DFT results

Si0.5Ge0.5 biaxially strained to match the underlying Si(001) substrate, Si atom (bonded to 1 Si at 2.36 Å and 2 Ge at 2.39 to 2.56 Å; 2.0 Å from the defect's centre; 3.5 Å into the Si0.5Ge0.5 from the interface) at a Ge vacancy (charge 0; 2.1 Å into the Si0.5Ge0.5 from the interface) in a stack; HSE06 (remark: one small model of the interface); intrinsic-atomic-orbital (IAO) charge of Si (ground state) 0.03 e
wurtzite AlN [P63mc], interstitial O, net spin 1 μB at charge +1 and 0 μB at charge 0; HISS (remark: the same atoms are lower as another defect; such barriers missed their lab check, and real ones can be far lower); classical capture barrier from the configuration-coordinate curves (hole capture at charge 0) 0.00 eV; Marcus capture barrier (hole capture at charge 0) 0.00 eV
amorphous In-Zn oxide (In:Zn = 1:3), Zn atom (with a share of the trapped electrons; neighbours O at 1.93 and 2.05 Å; nearest metal Zn at 2.58 Å; 1.93 Å from the defect) at an O vacancy holding one H (charge -1; as H on metal; the missing O was bonded to 2 In and 2 Zn; nearest metals Zn at 1.9 Å, In at 1.9 Å, Zn at 2.1 Å, In at 2.4 Å and Zn at 2.7 Å); r²SCAN (remark: a learned potential made the glass; it may ionize in a larger cell; metals trap two of the electrons, and in HSE06 such forms are almost never as stable as charge +1); gain of s electrons in the atom's sphere (relative to the same atom without the defect) 0.10
non-crystalline In-Ga oxide of metal composition In:Ga = 1:5, In atom (bonded to 6 O at 2.05 to 2.65 Å), sample 5, generated by quenching, no defect introduced; r2SCAN with semicore states (remark: such values missed their lab check, which had only other elements; a learned potential made the glass); quadrupole coupling C_Q of ¹¹⁵In 420 MHz
surface reaction CH3CH2OH* → CH3CH2O* + H* over Rh(111) at a Me-amd coverage of 2.5 per nm², 1.57 nm² cell, Me-amd: N,N'-dimethylacetamidinate; harmonic transition-state theory on RPBE//rev-vdW-DF2 (remark: any barrier to entering the layer is left out); log10 of the reaction probability per collision from the gas (300 °C, if the layer doesn't block it) -14.8
fluorinated monoclinic HfO2(-111), with 18.3 F per nm², Cl atom (bonded to Mo; one of 4 alike) of intact adsorbed MoOCl4, coverage 0.76 per nm²; r2SCAN ΔSCF on r2SCAN+rVV10 geometries (remark: its lab check passed, but had no case like this; the surface is metastable, as it has a lower form); core-level Cl 2p3/2 binding energy (from the vacuum level of the adsorbate-free surface, calibrated to one measured line) 204.63 eV
NF3 adsorbate on a hydroxylated In2O3(111) surface (bixbyite structure) with a bridging OH coverage of 3.4 per nm², molecular adsorption, coverage 0.56 nm⁻²; HSE06-D3//r2SCAN+rVV10 (remark: not checked against measurements; at best metastable, as a reacted form is lower in r2SCAN+rVV10); adsorption energy (negative if bound) -0.27 eV
HfZrO4 [Pc], Sr on Hf's site next to W on Hf's site, polar orthorhombic phase, Hf and Zr in alternate (001) planes, charge +1, spin 1/2, about C1 symmetry, nucleus: Hf with 7 O at 2.03 to 2.27 Å, 2.08 Å from the atom with the most spin; PBEsol on HSE06 geometries (remark: this charge is never the stable one; the isotropic part lacks core polarization); isotropic ¹⁷⁷Hf hyperfine coupling a -18.4 MHz; axial ¹⁷⁷Hf hyperfine coupling b (A∥ = a + 2b) -0.73 MHz
single W adatom on Cu(111) with Ir in a quarter of its top layer; r2SCAN+rVV10 (remark: the added element's arrangement is assumed); distance to the nearest Cu atom (at the easiest hop's saddle) 2.28 Å; height above the clean surface's outermost atom (at the easiest hop's saddle) 1.46 Å; Bader charge (at the easiest hop's saddle) 0.63 e; magnitude of its Hirshfeld spin moment (at the easiest hop's saddle) 1.72 μB
a-In–Ga–Zn–O with cation ratio In:Ga:Zn = 2:1:3, O atom (of a hydroxyl; neighbours Zn at 2.06 Å (which has 4 O), Zn at 2.07 Å (4 O), In at 2.27 Å (5 O); H at 0.967 Å; 0.97 Å from the defect) at an O vacancy holding two H (charge +2; as one H on metal and a hydroxyl; the missing O was bonded to 3 In and 1 Zn; nearest metals In at 2.1 Å, In at 2.1 Å, Zn at 2.5 Å, In at 2.6 Å and Zn at 3.2 Å); r²SCAN (remark: not checked against measurements; a learned potential made the glass; without the cell's charged background, about 0.2 eV higher per unit of positive charge; with the core hole its sign may differ); initial-state O 1s binding-energy shift (relative to its element's mean in the defect-free film) 1.19 eV; initial-state O 1s binding-energy shift (relative to the same atom without the defect) 1.33 eV
sinoite (disilicon dinitride oxide), P incorporated on the Si sublattice adjacent to P incorporated on the Si sublattice, charge -2, C1 symmetry, local vibrational mode: the 2nd highest of 2, mostly of atoms other than the defect's P, in a phonon gap; r²SCAN; share of the mode's kinetic energy (on an N 1.66 Å from the defect's P) 0.31; share of the mode's kinetic energy (on a nearby Si, the higher in share of 2 such) 0.17; share of the mode's kinetic energy (on an N 1.53 Å from the defect's P) 0.11; share of the mode's kinetic energy (on a nearby Si, the lower in share of 2 such) 0.09; share of the mode's kinetic energy (on the defect's P) 0.08; share of the mode's kinetic energy (on an N 1.70 Å from the defect's P) 0.07
the reaction Al(CH3)2* + WBr5* → Al(CH3)2Br* + WBr4* on W(110); rev-vdW-DF2 (remark: the saddle is mainly another motion than the bond's breaking; a reactant or product has no intact minimum; further bonds break past the saddle); W-Br distance in the transition state (breaking bond) 2.68 Å; Al-Br distance in the transition state (forming bond) 3.33 Å; magnitude of the transition state's imaginary frequency (rigid slab) 35 cm-1; net Bader charge on the adsorbate in the transition state -1.17 e; zero-point correction to the forward barrier -0.01 eV
bare rutile TiO2(110), ordered monolayer of the thiol C7H8S (R-SH → RS* + H*, R = benzyl, H* on a surface anion), 5.23 molecules per nm², 2 per cell; BEEF-vdW on rev-vdW-DF2 geometries (remark: this kind of calculation missed its lab check; sensitive to the slab's thickness; such changes were mostly too negative; not every molecule is bonded to the surface; protons moved, so the layer isn't quite the equation's product); change in work function on coating (the step in the vacuum level, with no band bending) -1.51 eV
reaction Ni(CH3CH(CH2)NC(CH3)NCH(CH3)CH3)(iPr-amd)* → Ni(iPr-amd)* + CH3CH(CH2)NC(CH3)NCH(CH3)CH3* on Ni/Si-terminated NiSi(010) (axes b < a < c), iPr-amd: N,N'-diisopropylacetamidinate; harmonic transition-state theory on rev-vdW-DF2 (remark: this method missed its lab check on barriers; the surface itself rearranges; no saddle, as the path falls straight to the products); log10 of the forward rate constant in s⁻¹ (200 °C) 12.1; log10 of the forward rate constant in s⁻¹ (300 °C) 12.2; log10 of the forward rate constant in s⁻¹ (400 °C) 12.2
m-zirconium oxide, Nb incorporated on the Zr sublattice adjacent to Sc incorporated on the Zr sublattice, charge +1, spin 1/2, about C1 symmetry, nucleus: Nb with 7 O at 1.87 to 2.32 Å, part of the defect, 4.27 Å from the atom with the most spin; HSE06 (remark: transition-metal guests' couplings missed their lab check; a lower, rearranged state exists); principal ⁹³Nb hyperfine value (smallest in size) 0.13 MHz; principal ⁹³Nb hyperfine value (middle in size) -0.18 MHz; principal ⁹³Nb hyperfine value (largest in size) 0.35 MHz; core-polarization part of the isotropic ⁹³Nb hyperfine coupling 0.03 MHz
gallium(III) arsenide (GaAs), antisite Ga on the As sublattice adjacent to S incorporated on the As sublattice, charge 0, spin 1/2, about C1 symmetry, nucleus: Ga with 1 Ga at 2.38 Å, 2 As at 2.47 to 2.49 Å and 1 S at 2.52 Å, 2.38 Å from the atom with the most spin; r2SCAN on HSE06 geometries (remark: sensitive to the k-mesh); net spin on the atom (in its Voronoi cell) 0.014 electrons
α-cristobalite SiO2(101) with 4.9 single silanols per nm², loss peak (mostly the O-H stretch of weakly hydrogen-bonded OH bonded to Si; the lower in wavenumber of 2 such) in the infrared difference spectrum (after less before, reacting groups only, field normal to the surface, 20 cm-1 line width) of the step O-HfCl3* + Me2NNH2 → O-HfCl2(NHNMe2)* + HCl (earlier: HfCl4 binds at O-H and loses Cl as HCl), 1.6 nm² cell; r2SCAN+rVV10 (remark: not checked against measurements; the product may have lower forms); infrared intensity lost (per cell, as that of one line of the same height) 28 km/mol
theta-Al2O3 [C2/m], Mg on Al's site next to Si on Al's site, charge +1, spin 1/2, on the Al site with 4 O at a mean 1.77 Å and the Al site with 6 O at a mean 1.93 Å, about C1 symmetry, nucleus: Al with 6 O at 1.87 to 1.96 Å, 1.96 Å from the atom with the most spin; HSE06 (remark: HSE06, which gave the structure, may spread the hole too far); quadrupole coupling eQVzz/h of ²⁷Al 4.59 MHz; field-gradient asymmetry η 0.38; net spin on the atom (in its Voronoi cell) -0.006 electrons; net s spin on the atom (in its PAW sphere) -0.002 electrons; net p spin on the atom (in its PAW sphere) -0.004 electrons; net d spin on the atom (in its PAW sphere) -0.002 electrons
SiF4 adsorbed on hydroxylated wurtzite ZnO(0001), with 5.6 bridging OH per nm², coverage 0.92 per nm², intact; r2SCAN+rVV10 (remark: the slab has an unscreened polarization field; a bond of the surface opens); shortest bond from adsorbate Si to surface O 1.70 Å; largest change in Si-F bond length on adsorption 0.126 Å
BN [F-43m], Mg on B's site, charge +1, spin 1, about C3v symmetry, nucleus: B with 4 N at 1.53 to 1.57 Å, 1.53 Å from the atom with the most spin, mean of 6 alike; HSE06 (remark: probably depends on the cell's size; in a test radical the isotropic part was over 25% off the all-electron value); isotropic ¹¹B hyperfine coupling a -7.11 MHz; axial ¹¹B hyperfine coupling b (A∥ = a + 2b) 0.75 MHz
gallium(III) phosphide (GaP), Te incorporated on the P sublattice adjacent to a P-site vacancy, charge +1, spin 1/2, about C1 symmetry, nucleus: Te with 4 Ga at 2.62 to 2.89 Å, part of the defect, 4.24 Å from the atom with the most spin; DD-PBE0 on HSE06 geometries (remark: this charge is never the stable one); net spin on the atom (in its Voronoi cell) 0.012 electrons
the aqueous conversion of [Ca(C4H5O6)(H2O)7]⁺ (square antiprismatic, singlet, ligand bound by 1 carboxyl O, protonated at alcohol O ×2 and carboxyl O) to [Ca(C4H5O6)(H2O)6]⁺ (capped trigonal prismatic, singlet, ligand bound by 1 carboxyl O, protonated at alcohol O ×2 and carboxyl O), balanced by liquid water; ligand, in any protonation state: L-tartrate; r2SCAN-D4/SMD//B3LYP-D4 with no outer waters (remark: not checked against measurements); standard Gibbs energy change at 25 °C -1.6 kJ/mol
titanium disilicide (TiSi2) [No. 70], Ir incorporated on the Si sublattice; optB86b-vdW on r2SCAN geometries (remark: not checked against measurements); solution energy (against bulk Ir and bulk Si) 0.93 eV
VN [P-6m2], Ge on N's site; r²SCAN (remark: not checked against measurements); solution energy (against bulk Ge and N2) 7.94 eV